formula	space group	system	method	remark	result
Si	-	substitutional Nb dopant (NbSi), charge 0, spin 1/2, about D2d symmetry, nucleus: Nb with 4 Si at 2.51 to 2.52 Å, part of the defect and with the most spin	HSE06 hybrid DFT	transition-metal guests' couplings missed their lab check; much of the isotropic part may be the PAW potential's error; the PAW potential put a test molecule's isotropic part far off; the orbital term is left out, and may be large	⁹³Nb isotropic hyperfine coupling constant -31.7 MHz
substitutional N at the O site in amorphous InGaZnO4	-	at an O site originally bonded to Ga at 1.84 Å, Ga at 1.88 Å, Zn at 2.03 Å	HSE06 (relaxed in HSE06)	a learned potential made the glass; not checked against measurements, and a related check on crystals missed; one site in one model	ΔE_rxn of O vacancy filling (½N2 reference, charge 0 → -1, E_F = E_C, negative when favored) 0.25 eV; ΔE_rxn of O vacancy filling (½N2 reference, charge +2 → -1, E_F = E_C, negative when favored) 0.08 eV
bare Ru(0001)	-	N atom (bonded to 3 C, and to Ru of the surface; one of 2 alike) of intact adsorbed 1,3-dimethylimidazol-2-ylidene, coverage 0.99 per nm²	RPBE ΔSCF on r2SCAN+rVV10 geometries	its lab check passed, but had no case like this	binding energy E_b of the nitrogen 1s level with respect to the Fermi energy after calibration to one experimental line 400.22 eV
gaseous WSCl4	-	name: tetrachlorosulfidotungsten	binary-encounter-Bethe (BEB) theory on Hartree-Fock orbitals with an ωB97M-V threshold	not checked against measurements; Hartree-Fock's electronic state may differ from DFT's	Maxwellian-averaged ionization rate coefficient at an electron temperature of 2 eV 3.1e-16 m³/s; Maxwellian-averaged ionization rate coefficient at an electron temperature of 3 eV 3.1e-15 m³/s; Maxwellian-averaged ionization rate coefficient at an electron temperature of 5 eV 2.3e-14 m³/s; Maxwellian-averaged ionization rate coefficient at an electron temperature of 10 eV 1.3e-13 m³/s
Si-substituted GaN in the rocksalt structure (cation-site occupancy: 18.8% Si, 6.25% compensating vacancies)	-	stress-free, one quasi-random Ga36Si9N48 cell	HSE06 on r2SCAN+rVV10 geometries	this method missed its lab check	theoretical band gap (counting any defect levels) 2.54 eV
MoO2NBr* → MoO2N* + Br* on the Mo/N-terminated β-Mo2N(001) surface	-	-	RPBE//rev-vdW-DF2	this method puts whole depositions too far uphill	energy change of the surface reaction, each species adsorbed on its own -0.23 eV
Mo(110) with one threefold-site O atom per two top-layer Mo atoms (2×1 periodicity)	-	surface Mo atom (bonded to 2 O and 10 Mo, and to O of the adsorbate; 1.1 Å below the adsorbate-free surface's top heavy atom) beside intact adsorbed EtCOOH, coverage 0.89 per nm²	r2SCAN+rVV10	-	minimum bond distance r_min(Mo–O) 2.04 Å; maximum bond distance r_max(Mo–O) 2.08 Å; shortest Mo-Mo bond distance 2.62 Å; maximum Mo–Mo bond length 3.19 Å; Mo–O bond length to the adsorbate 2.31 Å
Pt	Fm-3m	N trapped at a vacancy, vacancies in equilibrium, under 1 bar each of NH3 and H2, if no compound forms	r2SCAN meta-GGA	not checked against measurements; run without spin, though r2SCAN would give the crystal moments; a site further from the vacancy may bind it more	log10 of the nitrogen solubility (atoms per host atom) at 100 °C -40.0; log10 of the nitrogen solubility (atoms per host atom) at 400 °C -21.1; log10 of the nitrogen solubility (atoms per host atom) at 800 °C -12.2
Ir(111) (clean surface)	-	C atom (bonded to H and 2 C, and to Ir of the surface) of intact adsorbed hexafluoroacetylacetone (enol), coverage 0.98 per nm²	r2SCAN ΔSCF on r2SCAN+rVV10 geometries	not checked against measurements	core-level C 1s binding-energy shift (relative to C bonded to H and 2 C in gaseous Hhfac, after adding the adsorbate-free surface's work function) -1.87 eV; initial-state part of the C 1s shift (relative to C bonded to H and 2 C in gaseous Hhfac, after adding the adsorbate-free surface's work function) 1.12 eV; final-state (screening) part of the C 1s shift (relative to C bonded to H and 2 C in gaseous Hhfac, after adding the adsorbate-free surface's work function) -2.99 eV
single missing O atom in a stack of amorphous HfO2 between two TiN(001) electrodes with 5.2 further O atoms per nm²	-	8.0 Å from the electrode's outer plane at interface 2, in the amorphous HfO2, at a site bonded to 4 Hf, 8.6×10¹³ per cm²	HSE06 hybrid DFT	one site in one model; only metastable here	defect charge state with E_F aligned to the electrode Fermi level 2 e; ΔN_Bader of the electrode due to the defect (positive for electrons gained) 0.70; minimum Hf–Hf separation across the vacancy 3.46 Å
cubic Al3Sc	#221	freestanding 0.61 nm thick membrane with (100) surface orientation, made, 3 atomic layers, both faces Al-terminated, with 6 O atoms/nm² adsorbed in an ordered layer on the top face	r2SCAN meta-GGA	-	separation of atomic planes 1 and 2 from the top after relaxation 2.125 Å; separation of atomic planes 2 and 3 from the top after relaxation 2.060 Å
Si40C44H60 model of a-SiC:H at 42 at% H	-	reaction Si-CH3 + HF → Si-F + CH4 of one molecule with one Si-CH3 bond, at one 1.88 Å bond picked as typical, with the attacked Si bonded to 1 H and 3 C, and the leaving C to 3 H and 1 Si at angles of 109°, 111° and 115° to the bond	PBE0-D3(BJ) on r2SCAN+rVV10 geometries	the same calculation in r2SCAN+rVV10 missed its lab check on reaction energies; the glass is a bond-switching model	final-state energy relative to the free reactant molecule and pristine glass (by-product in the gas phase, negative if exoergic) -1.52 eV
pyrite-type RhTe2	-	r2SCAN structure	LAK + Boltzmann transport with a constant mean free path	not checked against measurements	transverse ordinary magnetoresistance Δρ/ρ_0 (three-axis mean, B × mean free path = 100 T·nm) 1.3 %; transverse ordinary magnetoresistance Δρ/ρ_0 (three-axis mean, B × mean free path = 1000 T·nm) 39 %; longitudinal Lorentz-force magnetoresistance Δρ/ρ_0 (three-axis mean, B × mean free path = 100 T nm) 0.78 %; longitudinal Lorentz-force magnetoresistance Δρ/ρ_0 (three-axis mean, B × mean free path = 1000 T nm) 25 %
a-In–Ga–Zn–O with cation ratio In:Ga:Zn = 3:1:2	-	O atom (bonded to 1 In and 2 Ga; 2.94 Å from the defect) at an O vacancy holding two H (charge +2; as one H on metal and a hydroxyl; the missing O was bonded to 1 In, 1 Ga and 2 Zn; nearest metals Zn at 1.7 Å, Ga at 2.0 Å, Zn at 2.1 Å, In at 3.0 Å and Ga at 3.4 Å)	LAK on r2SCAN geometries	such values missed their lab check; a learned potential made the glass; includes a lasting rearrangement of the glass	¹⁷O C_Q 5.19 MHz
aqueous cleavage of the Si-O bond of Si-OH at a corner of the cube Si8O12, whose other corners bear H (a cluster model of SiO2) by HF	-	3 further explicit waters, etchant at 1 mol/L, associative path	ωB97M-V/SMD//B3LYP-D4	this method missed its lab check	electronic part (gas phase) of the Gibbs activation barrier at 25 °C -13.0 kJ/mol; solvation contribution to the Gibbs free energy of activation (implicit solvent, 25 °C) -5.4 kJ/mol; vibrational zero-point term in the activation Gibbs energy at T = 25 °C 11.2 kJ/mol; thermal enthalpy term ΔH‡_therm of the Gibbs energy of activation at 25 °C 2.3 kJ/mol; entropy correction (-TΔS) to the Gibbs activation energy at 25 °C 49.9 kJ/mol
bare NiAl(110)	-	surface Ni atom (bonded to 6 Al and 4 Ni, and to Hf of the adsorbate; 0.2 Å below the adsorbate-free surface's top heavy atom) beside intact adsorbed HfCl4, coverage 1.08 per nm²	r2SCAN ΔSCF on r2SCAN+rVV10 geometries	its lab check passed, but had no case like this	binding energy E_b of the nickel 2p3/2 level with respect to the Fermi energy after calibration to one experimental line 853.53 eV; Ni 2p3/2 core-level shift with respect to the substrate line 0.66 eV; initial-state Ni 2p3/2 chemical shift referenced to the substrate signal 0.66 eV; Ni 2p3/2 final-state shift vs. the substrate line 0.00 eV
Sc2Pd	Fd-3m	r2SCAN structure	LAK	it has a gap, or nearly one, in some functional, so may be no metal	areal ballistic conductance for transport normal to the (001) plane 0.183 ×10¹⁵ S/m²; areal ballistic conductance for transport normal to the (110) plane 0.179 ×10¹⁵ S/m²; areal ballistic conductance for transport normal to the (111) plane 0.183 ×10¹⁵ S/m²
dissociation of adsorbed CH3NH2 into adsorbed CH3NH and an adsorbed H atom on Si-terminated PtSi(011) (axes b < a < c)	-	-	r2SCAN+rVV10//rev-vdW-DF2	not checked against measurements	energy change of the surface reaction, each species adsorbed on its own -0.62 eV
hexagonal InN	#186	growth-type intrinsic stacking fault (I1) on (0001), under 3% compressive strain along the plane's normal, counting the work against that constant stress	HSE06 on r2SCAN geometries	-	electron potential-energy step across the fault, towards the cation face -0.167 eV
low quartz (SiO2)	-	S-Cu pair (S_O–Cu_i), charge +1, atom: S with 2 Si at 2.12 to 2.13 Å and 1 Cu at 2.13 Å, part of the defect	r2SCAN ΔSCF	such values missed their lab check, which had only other elements	S 2p BE shift referenced to the sulfur-on-oxygen defect with charge 0 1.62 eV; initial-state S 2p binding-energy shift with respect to the S_O defect with charge 0 1.80 eV; final-state contribution to the S 2p core-level shift relative to S on the O site in charge state 0 -0.18 eV
a-In-Ga-O (cation ratio In:Ga = 1:5)	-	O atom (bonded to 3 Ga; 3.54 Å from the defect) at interstitial H (charge +1; as a hydroxyl; nearest metals Ga at 2.3 Å, Ga at 2.6 Å, Ga at 2.6 Å, Ga at 2.7 Å and Ga at 2.9 Å)	LAK on r2SCAN geometries	such values missed their lab check; a learned potential made the glass	¹⁷O C_Q 5.16 MHz
β-Ga2O3:Zr (C2/m, [Zr] = 9.5×10²⁰ cm⁻³, on 2.5% of Ga sites)	-	periodic array of neutral dopants, site beside 6 O, at the undoped r2SCAN lattice, site symmetry m	r2SCAN meta-GGA	not checked against measurements	interatomic distance from Zr averaged over its first nearest neighbors (1NN) 2.093 Å; shortest bond length around Zr 2.016 Å; max. Zr NN distance 2.184 Å; distance of Zr from the ideal lattice position 0.12 Å; mean bond distance between the atom to be replaced and its first neighbours in the perfect host crystal 1.998 Å
the aqueous equilibrium [MoF(H2O)5]²⁺ ⇌ [MoF(OH)(H2O)4]⁺ + H⁺	-	-	r2SCAN-D4/SMD//B3LYP-D4 with 12 explicit outer waters	the same calculation in ωB97M-V/SMD missed its lab check; the method's mean absolute error on like measurements is 2.6 log units	−log₁₀ K_a (T = 25 °C) 3.8
substitutional S at the Mo site in a freestanding 2H-MoS2 monolayer under a compressive biaxial strain of 2%	-	-	HSE06 hybrid DFT	may be a broken-symmetry spin state; such sites, shapes and spins missed their lab check	N_↑ − N_↓ (q = 0) 0.0 Bohr magnetons
an isolated pair of neutral Ag and Pt atoms	-	lowest electronic state found, spin-unrestricted	scalar-relativistic PBE0	unlike r2SCAN's	difference between the numbers of majority- and minority-spin electrons at 0.45 Å 3
ion-pair production in the gas phase (e + SnF3(NH2) → SnF2(NH2)⁺ + F⁻ + e)	-	-	PBE0-D3(BJ)//ωB97X-D3(BJ)	not checked against measurements; a structure keeps a stray imaginary mode	minimum energy thermochemically required for the reaction at 0 K 10.07 eV
hydroxylated β-Ga2O3(010), with 5.8 terminal OH and 5.8 bridging OH per nm²	-	reaction OH* + EtSH → SEt* + H2O (surface group's replacement), 1.37 nm² cell	HSE06-D3(BJ)//r2SCAN+rVV10	not checked against measurements	ΔE‡ (from the adsorbed state) 0.38 eV; E_TS − E(separated reactants) -0.37 eV; reverse barrier height with respect to the products in their adsorbed state 0.47 eV; overall kinetic barrier for reaction and desorption (largest cumulative climb between any state and a later one) 0.50 eV
gas-phase reaction WF6 + cyclo[OSiH2OSiH2OSiH2] → W(OSiH2OSiH2OSiH2F)F5	-	second reactant: a molecular model of a siloxane ring of three Si; surface modeled: silica	transition-state theory with Eckart tunneling on r2SCAN-D4//ωB97X-D3(BJ)	not checked against measurements; part of the path wasn't followed, so the barrier may be higher	log10(k_∞/cm³ molecule⁻¹ s⁻¹) at 100 °C -24.8; log10(k_∞/cm³ molecule⁻¹ s⁻¹) at 200 °C -22.6; log10(k_∞/cm³ molecule⁻¹ s⁻¹) at 300 °C -21.2; log10(k_∞/cm³ molecule⁻¹ s⁻¹) at 400 °C -20.1
otherwise H-passivated 4H-SiC(0001) surface with bilayer-high steps	-	reaction PH3(g) → PH2* + H* (dissociative adsorption) at two neighbouring atoms of a step's edge (bare C and bare C), 2.62 nm² cell	r2SCAN+rVV10	-	d(P–C) at the TS (bond formed) 1.79 Å; d(H–C) at the TS (bond formed) 1.90 Å; R(P-H) in the transition-state geometry, bond broken 1.53 Å; lower bound on the imaginary mode frequency at the first-order saddle point 678 1/cm
sinoite (Si2N2O)	-	N-vacancy pair (NO–VO), charge 0, spin 1/2, about Cs symmetry, nucleus: O with 2 Si at 1.63 Å, 5.17 Å from the atom with the most spin, mean of 2 alike	PBEsol on HSE06 geometries	-	¹⁷O A_iso -3.69 MHz; A_dip(¹⁷O) (A∥ = A_iso + 2A_dip) -0.77 MHz; ¹⁷O quadrupolar coupling constant C_Q -5.17 MHz; spin density integrated over the atom's Voronoi cell 0.005 electrons
gas-phase reaction ZrEtCl3 → ZrEtCl2 + Cl	-	-	a collision-limit estimate on CCSD(T)//PBE0-D3(BJ)	not checked against measurements	upper limit of log10 k∞ (k∞ in s⁻¹) at 200 °C -37.4; upper limit of log10 k∞ (k∞ in s⁻¹) at 300 °C -27.9; upper limit of log10 k∞ (k∞ in s⁻¹) at 400 °C -21.3
gas-phase DEA reaction ScCl2I + e⁻ → ScClI⁻ + Cl	-	-	PBE0-D3(BJ)//ωB97X-D3(BJ)	not checked against measurements	minimum energy thermochemically required for the reaction at 0 K 3.55 eV